Formula, Symmetry, System, Theory, Remark, Diffusion activation energy at constant vacancy concentration [eV]
NbC, Fm-3m, "Os migration by the vacancy mechanism, on Nb's site, paired with a vacancy of Nb", optB86b-vdW on r2SCAN geometries, the same calculation in r2SCAN missed its lab check, 4.14
Al3Sc, Pm-3m, "Bi migration by the vacancy mechanism, on Al's site, paired with a vacancy of Al", RPBE on r2SCAN geometries, the same calculation in r2SCAN missed its lab check, 0.54
ZrN, Fm-3m, "Os migration by the vacancy mechanism, on N's site, paired with a vacancy of N", optB86b-vdW on r2SCAN geometries, the same calculation in r2SCAN missed its lab check, 3.19
hexagonal pentatitanium trisilicide, P63/mcm, "Hf diffusion by exchange with a vacancy, substituting for Ti, as a complex with a vacant Ti site", optB86b-vdW on r2SCAN geometries, the same calculation in r2SCAN missed its lab check; a structure wasn't relaxed in its final electronic state, 2.76
TaN, P-62m, "Sn migration by the vacancy mechanism, on Ta's site, paired with a vacancy of Ta", optB86b-vdW on r2SCAN geometries, the same calculation in r2SCAN missed its lab check; may not be converged with the cell's size, 4.66
Pd2Si, P-62m, "Cu migration by the vacancy mechanism, on Pd's site, paired with a vacancy of Pd", PBEsol on r2SCAN geometries, the same calculation in r2SCAN missed its lab check, 0.95
cubic ScAl, Pm-3m, "Sb diffusion by exchange with a vacancy, substituting for Al, as a complex with a vacant Al site", optB86b-vdW on r2SCAN geometries, "the same calculation in r2SCAN missed its lab check; the whole cell distorts, so it may depend on the cell's size; an upper bound", 2.10
tetragonal Ti2CN, I41/amd, "Sb diffusion by exchange with a vacancy, ordered alloy, substitutional on the Ti site, paired with a Ti vacancy", RPBE on r2SCAN geometries, the same calculation in r2SCAN missed its lab check, 3.70
cubic trinickel silicide, Pm-3m, "Mn diffusion by exchange with a vacancy, substituting for Ni, as a complex with a vacant Ni site", PBEsol on r2SCAN geometries, the same calculation in r2SCAN missed its lab check; an upper bound, 1.09
Nb4N3, I4/mmm, "Hf migration by the vacancy mechanism, on Nb's site, paired with a vacancy of Nb", RPBE on r2SCAN geometries, the same calculation in r2SCAN missed its lab check, 3.68
hexagonal Ti2AlC, P63/mmc, "Sc diffusion by exchange with a vacancy, substituting for Al, as a complex with a vacant Al site", DFT-r2SCAN, this method missed its lab check; a structure wasn't relaxed in its final electronic state, 1.01
VN, P-6m2, "Rh migration by the vacancy mechanism, on V's site, paired with a vacancy of V", PBEsol on r2SCAN geometries, the same calculation in r2SCAN missed its lab check, 2.38
Ni2Si, Pnma, "In migration by the vacancy mechanism, on Ni's site, paired with a vacancy of Ni, axes b < a < c", RPBE on r2SCAN geometries, the same calculation in r2SCAN missed its lab check, 0.86
NbB2, P6/mmm, "Bi migration by the vacancy mechanism, on Nb's site, paired with a vacancy of Nb", RPBE on r2SCAN geometries, the same calculation in r2SCAN missed its lab check, 5.28
RhSi, Pnma, "Ta migration by the vacancy mechanism, on Rh's site, paired with a vacancy of Rh, axes b < a < c", PBEsol on r2SCAN geometries, the same calculation in r2SCAN missed its lab check; may not be converged with the cell's size; an upper bound, 2.49
MoN, Pnma, "Li migration by the vacancy mechanism, on Mo's site, paired with a vacancy of Mo, axes b < c < a", optB86b-vdW on r2SCAN geometries, "the same calculation in r2SCAN missed its lab check; the perfect host can distort, which makes this less sure; a structure wasn't relaxed in its final electronic state", 2.69
trigonal ditantalum nitride, P-31m, "Mg diffusion by exchange with a vacancy, substituting for Ta, as a complex with a vacant Ta site", RPBE on r2SCAN geometries, the same calculation in r2SCAN missed its lab check, 3.60
RuAl, Pm-3m, "Cd migration by the vacancy mechanism, on Al's site, paired with a vacancy of Al", PBEsol on r2SCAN geometries, the same calculation in r2SCAN missed its lab check; a structure wasn't relaxed in its final electronic state; an upper bound; the vacancy wasn't relaxed in its final electronic state, 3.04
hexagonal zirconium diboride, P6/mmm, "Cr diffusion by exchange with a vacancy, substituting for Zr, as a complex with a vacant Zr site", PBEsol on r2SCAN geometries, the same calculation in r2SCAN missed its lab check; may not be converged with the cell's size, 5.02
cubic rhodium aluminide, Pm-3m, "Pd diffusion by exchange with a vacancy, substituting for Al, as a complex with a vacant Al site", RPBE on r2SCAN geometries, the same calculation in r2SCAN missed its lab check; may not be converged with the cell's size; an upper bound, 2.97
Ni2Al3, P-3m1, "Ta migration by the vacancy mechanism, on Ni's site, paired with a vacancy of Ni", DFT-r2SCAN, this method missed its lab check; may not be converged with the cell's size; an upper bound, 0.94
hexagonal niobium nitride, P-6m2, "Sb diffusion by exchange with a vacancy, substituting for N, as a complex with a vacant N site", RPBE on r2SCAN geometries, the same calculation in r2SCAN missed its lab check; a structure wasn't relaxed in its final electronic state, 3.35
RuSi, Pm-3m, "Ti migration by the vacancy mechanism, on Si's site, paired with a vacancy of Si", PBEsol on r2SCAN geometries, the same calculation in r2SCAN missed its lab check, 3.76
cubic platinum dialuminide, Fm-3m, "Na diffusion by exchange with a vacancy, substituting for Al, as a complex with a vacant Al site", RPBE on r2SCAN geometries, the same calculation in r2SCAN missed its lab check, 0.52